- rock-salt TaC: rev-vdW-DF2 near-Fermi-level density of states (DOS, window half-width ≈ 0.4 eV) 0.310 states/eV per atom
- cubic BaNbO3: BEEF-vdW near-Fermi-level density of states (DOS, window half-width ≈ 0.4 eV) 0.262 states/eV per atom
- Mg2Y3Au2AgIn [Cm], Pd atom occupying an Au lattice site (Pd_{Au}), 1 out of 6: DFT (r2SCAN) near-Fermi-level density of states (DOS, window half-width ≈ 0.4 eV) 0.628 states/eV per atom
- TiMo2Al8 [Cm], Ta atom occupying a Ti lattice site (Ta_{Ti}), 1 out of 5: rev-vdW-DF2 near-Fermi-level density of states (DOS, window half-width ≈ 0.4 eV) 0.418 states/eV per atom
- rock-salt CdTe [Fm-3m]: DFT (r2SCAN) near-Fermi-level density of states (DOS, window half-width ≈ 0.4 eV) 0.461 states/eV per atom
- Pt6S7O [R32]: DFT (r2SCAN) near-Fermi-level density of states (DOS, window half-width ≈ 0.4 eV) 0.948 states/eV per atom
- MAX-phase Nb2GaC, Se atom occupying a C lattice site (Se_{C}), 1 out of 8: DFT-PBEsol near-Fermi-level density of states (DOS, window half-width ≈ 0.4 eV) 0.468 states/eV per atom
- Heusler Co2MnGa, Fe atom occupying a Co lattice site (Fe_{Co}), 1 out of 16: DFT-PBEsol (remark: doubtful) near-Fermi-level density of states (DOS, window half-width ≈ 0.4 eV) 0.705 states/eV per atom, electron spin polarization in an energy window around EF 62.00 %, total spin magnetic moment of the cell 31.51 Bohr magnetons, maximum atom-resolved spin moment 2.658 Bohr magnetons
- ScMoB2 [Amm2], neutral B vacancy (8-fold site), 28-atom cell: hybrid DFT (HSE06) near-Fermi-level density of states (DOS, window half-width ≈ 0.4 eV) 0.341 states/eV per atom
- NiAl [I41/amd], neutral missing Al atom (v_{Al}), cell size N_atoms = 36: DFT-PBEsol near-Fermi-level density of states (DOS, window half-width ≈ 0.4 eV) 0.384 states/eV per atom
- CaLa2In9 [P4/mmm], neutral missing In atom (v_{In}) (site 1 of 4), cell size N_atoms = 24: DFT-PBEsol near-Fermi-level density of states (DOS, window half-width ≈ 0.4 eV) 0.512 states/eV per atom
- As2Sb2Te3 [C2/m]: DFT (LDA) near-Fermi-level density of states (DOS, window half-width ≈ 0.4 eV) 0.202 states/eV per atom
- SrRuIr2Ga4 [R-3m], Ca substituting for Sr, 1 in 4: hybrid DFT (HSE06) near-Fermi-level density of states (DOS, window half-width ≈ 0.4 eV) 0.283 states/eV per atom
- TiPtGa [P63/mmc], Zr substituting for Ti, 1 in 12: LDA (VWN) near-Fermi-level density of states (DOS, window half-width ≈ 0.4 eV) 0.678 states/eV per atom
- Mg2Ni3As [R-3m], Cu atom occupying a Ni lattice site (Cu_{Ni}), 1 out of 12: hybrid DFT (HSE06) near-Fermi-level density of states (DOS, window half-width ≈ 0.4 eV) 0.372 states/eV per atom
- ZrNiCuAl [F-43m], Ga atom occupying an Al lattice site (Ga_{Al}), 1 out of 8: r2SCAN+rVV10+SOC near-Fermi-level density of states (DOS, window half-width ≈ 0.4 eV) 0.438 states/eV per atom